Calculated properties

Compound  Space group  Theory  Aggregate shear-wave velocity VS [km/s]  Debye temperature (elastic) [K]
Sc6NiPt3Cu6  P-6, hexagonal  PET-OMat-S (machine-learned potential)  2.092  272.3
AgAuO3  Cc  SevenNet-l3i5 (machine-learned potential)  1.871  259.7
Ba3LaMg10Si6  I4mm, tetragonal  MACE-MPA-0 (machine-learned potential)  3.080  347.8
Li2Ta5NbO16  Pc, monoclinic  PBEsol  2.907  427.5
Ba8Ir4Al3Ga  R3m  PBEsol  0.783  80.52
Nb6Ag3Hg  Amm2, orthorhombic  PET-MAD-S 1.6 (machine-learned potential)  2.009  257.0
Zr3Pt2PdAlIn2  Amm2, orthorhombic  PBEsol  2.548  320.8
Sc4Cu4Al4InSn3  Immm, orthorhombic  MACE-MPA-0 (machine-learned potential)  2.882  363.7
MgGa2SeSTe2  P1, triclinic  PBEsol  1.923  211.5
ScZrFeSiGe  Cm, monoclinic  MACE-MPA-0 (machine-learned potential)  3.455  449.1
Cd5HgS2Se4  P1  Stillinger-Weber (force field)  2.314  256.1
KTl2Br3  Immm, orthorhombic  PBEsol  1.181  120.1
Ti8AgPdZn2  I4/mmm, tetragonal  PET-OMat-S (machine-learned potential)  2.728  356.9
Cs2Li2CdHgSe4  C222, orthorhombic  r²SCAN  1.662  179.0
CsRbLi2Br4  Imm2  r²SCAN  1.477  152.9
Ca3Y3P3TeS2  Cm, monoclinic  MACE-MPA-0 (machine-learned potential)  3.357  379.5